Computed values

[PBEsol on r2SCAN+rVV10 geometries] m-Hf₀.₅Zr₀.₅O₂ (001) slab in vacuum (P21/c, 6 cation layers), Hf planes alternating with Zr planes, NH₃ coverage: 1 per 27 Å² cell on each face (remark: not checked against measurements; sensitive to the arrangement of H): absolute vacuum-level difference between the two surfaces = 0.14 eV
[r2SCAN on r2SCAN+rVV10 geometries] free-standing (110) slab of polar orthorhombic (Pca21) ZrO₂ with 8 cation layers, bulk P along [001], NH-substituted surfaces (1 O replaced per 37 Å² on each) (remark: not checked against measurements; sensitive to the arrangement of H): absolute vacuum-level difference between the two surfaces = 0.01 eV